DFT results

[transition-state theory on HSE06-D3(BJ)//r2SCAN+rVV10] amorphous HfO2 with 6.7 OH per nm², bis(ethylbenzene)molybdenum adsorbed, 1.19 nm² cell, gas at 10 Pa (remark: not checked against measurements; crowded by its periodic images; one patch of a glass that a learned potential made): log10 of the equilibrium fractional coverage by the intact molecule at 250 °C, ignoring reactions = 0.0